1. VMoC2 (R3m): PBEsol bulk modulus 345 GPa
2. tetragonal TiWMo2Si8 (P4/mmm): r²SCAN resistivity from phonons at 300 K (in the basal plane) 15.61 μΩ cm, resistivity from phonons at 300 K (along c) 165.6 μΩ cm, electron-phonon coupling constant λ 0.305, electrons' mean free path at 300 K 17.77 nm
3. rhombohedral V2S3 (R-3c), at 2 GPa: PBEsol lowest optical phonon at the zone centre (negative if imaginary) 144.3 cm⁻¹
4. hexagonal Mn3Ge (P63/mmc): HISS calculated band gap 0.00 eV [measured: Mn3Ge (phase not stated): band gap = 0 eV (a metal, no gap)]
5. monoclinic MgPb3S4 (C2/m): GAM formation energy -0.53 eV/atom
6. monoclinic Mg3Pd6Ag2Au (C2/m), -0.8% biaxial strain in the (001) plane: PBEsol volume 15.3 Å³/atom
7. ScInN2 (R-3m): r²SCAN (remark: without LO-TO splitting) highest zone-center phonon 598 cm-1
8. chalcopyrite-type ZnSnSb2, +1.5% biaxial strain in the (110) plane: PBEsol volume 31.7 Å³/atom
9. Sn3Ge3Si2 (P3m1): optB88-vdW density of states within about 0.2 eV of the Fermi level 0.085 states/eV per atom
10. YScPt4Zn6 (Immm): r²SCAN calculated band gap 0.00 eV
11. tetragonal Nb3CoMo4 (P4/mmm): MACE-MPA-0 (machine-learned potential) lowest optical phonon at the zone centre (negative if imaginary) 50.59 cm⁻¹
12. CsKPbF6 (P3m1): HSE06 volume 19.2 Å³/atom
13. tetragonal MgCdTe2 (P-4m2), +3% biaxial strain in the (001) plane, other dimensions held: r²SCAN mean distance to the nearest neighbour 2.865 Å, shortest distance from Cd to its first shell of neighbours 2.897 Å, longest distance from Cd to its first shell of neighbours 2.897 Å
14. orthorhombic HfGaAl (Imma): PBEsol lowest optical phonon at the zone centre (negative if imaginary) 79.39 cm⁻¹, electron-phonon coupling constant λ 0.138, electrons' mean free path at 300 K 12.84 nm
15. Tl2O2ClBr (Pmm2): r2SCAN+D3(BJ) lattice constant a 3.736 Å, lattice constant b 4.188 Å, lattice constant c 8.479 Å, density 6.962 g/cm³, mean distance to the nearest neighbour 2.368 Å, mean distance from Br to its 2 nearest neighbours 2.728 Å
16. Mg3HfTi2Ir3Al3 (Imm2): r²SCAN (remark: doubtful) electron effective mass 0.90 m_e
17. monoclinic In4Al2AsPSb4 (C2), at 3 GPa: r²SCAN (remark: without LO-TO splitting) highest zone-center phonon 365 cm-1
18. Na2Al2S3Te (C2): PBEsol calculated band gap 3.01 eV
19. MgCdSnSe2S (Cm): AM05 (remark: doubtful: the gap is so narrow that the bands may be inverted) hole mass (harmonic mean over directions) 0.454 m_e
20. monoclinic Zn2Ge2P3As (C2): HSE06 volume 20.7 Å³/atom
21. orthorhombic TiTa3Si2 (Fmm2), +1% biaxial strain in the (001) plane: HSEsol calculated band gap 0.00 eV
22. cubic Sr2RuH6 (Fm-3m): r²SCAN (remark: without LO-TO splitting) highest zone-center phonon 1788 cm-1
23. orthorhombic Sc2CoNi5B4 (Cmmm): HSE06 calculated band gap 0.00 eV
24. monoclinic BiSbSTe2 (Cm): rVV10 volume 31.9 Å³/atom
25. B20 RuGe (P213), +0.75% biaxial strain in the (111) plane: PBEsol energy relative to the unstrained cell 1.940 meV/atom, mean in-plane stress, positive in tension 2.911 GPa
26. double perovskite Ba2ScSbO6: r²SCAN shear modulus (Hill average) 101.3 GPa, Young's modulus (Hill average) 249.5 GPa, elastic constant C11 285.1 GPa, elastic constant C12 90.30 GPa, elastic constant C44 103.9 GPa
27. zinc-blende AlP (F-43m): LDA formation energy -0.61 eV/atom [measured: formation enthalpy = -160 kJ/mol, or -0.85 eV/atom]
28. cubic Zn3Te2Cl2 (I213): PBE0-1/3+SOC bulk modulus 28 GPa
29. Be5ZnO6 (P31m): r²SCAN volume 7.5 Å³/atom
30. NbVAu2Al2 (C2/m): BEEF-vdW magnetic moment 0.30 μB/atom
31. hexagonal SrAl2P2 (P63/mmc): HSE06 calculated band gap 0.68 eV
32. AgScMnCl6 (P312): LDA magnetic moment 0.56 μB/atom